Computed values

## AlN (No. 186), cleavage along the (10-14) plane, wurtzite structure, cut between atomic planes 0.38 Å apart, with Al outermost on both sides
r2SCAN+rVV10 on r2SCAN geometries results
remark: not checked against measurements
rigid-block cohesive strength estimated at the separation of maximum traction in r2SCAN: 53.8 GPa

## LiNbO3 (No. 161), cleavage along the (10-11) plane, LiNbO3-type structure, a corrugated cut whose sides interlock by 0.60 Å, with O outermost on both sides
PBEsol on rescaled r2SCAN geometries results
remark: not checked against measurements; this cut was chosen for its relaxed work, and a flat one may break fewer bonds
rigid-block cohesive strength estimated at the separation of maximum traction in r2SCAN: 26.0 GPa